Calculated properties

Crystal & Space group & Case & experiment & Theory & Remark & Result \\
\hline
SrCd$_2$P$_2$ & - & (0001)-oriented slab, approximately 15 Å thick, indexed in the ordered unit cell, with Pb on the outermost Cd sites & - & HSE06@PBE & - & electron affinity χ 2.96 eV \\
TiCrN$_2$ & P4/mmm & - & - & PBEsol & without LO-TO splitting & highest phonon wavenumber at q = 0 (without LO–TO splitting) 548 1/cm \\
ordered In$_{0.75}$Ga$_{0.25}$Te$_{0.5}$Se$_{0.5}$ & P3m1 & point defect Sb$_{\mathrm{Se}}$ (next to 3 Ga), 1 out of 8 & - & PBE+D3(BJ) & - & substitution energy E$_{sub}$ 1.14 eV \\
WMoTe4 & - & sheet & - & WC & doubtful: it includes the strain energy of another functional's geometry & formation energy per atom -0.18 eV per atom \\
t-zirconia & - & - & ZrO2 (tetragonal, P42/nmc): smallest direct gap = 5.87 eV (film, nanostructure, 5 nm layers in Al2O3 nanolaminate, Al2O3 absorption subtracted, optical transmission and reflection) & SCAN & - & theoretical smallest direct gap 4.714 eV \\
ordered W$_{0.25}$Mo$_{0.75}$S$_2$ & P1 & point defect Sc$_{\mathrm{Mo}}$ (site 2 of 3), 1 out of 12 & - & HSE06 & - & theoretical maximum gap around the Fermi energy 0.561 eV; theoretical occupied-unoccupied gap 0.000 eV \\
ordered Ge$_{0.75}$Si$_{0.25}$O$_2$ & C2 & neutral point defect Si$_{\mathrm{Ge}}$ (site 1 of 2), cell size N$_{atoms}$ = 24 & - & PBE & - & theoretical maximum gap around the Fermi energy 3.818 eV; theoretical occupied-unoccupied gap 3.818 eV \\
alpha-cadmium sulfate(100) surface & - & 9.9 Å slab & - & PBE & - & γ$_{surf}$ 0.31 J m-2 \\
GeSi2O6 & C2 & neutral Ge vacancy, 36-atom cell & - & PBE & - & net spin magnetisation per cell 3.999 Bohr magnetons; largest on-site spin moment 0.738 Bohr magnetons \\
ordered In$_{0.5}$Ga$_{0.5}$Te(11$\bar{2}$0) surface & R$\bar{3}$m & 4.2 Å slab & - & PBEsol & - & ionisation energy 5.19 eV \\
LiBiCl2Br2 & Cmmm & sheet, 2 layers & - & r2SCAN+rVV10 & - & electron affinity χ 3.83 eV \\
monoclinic HfO2 & P21/c & (001) surface, 5.2 Å film & HfO2 (phase not stated): electron affinity = 2.7 eV & LAK & - & electron affinity χ 2.78 eV \\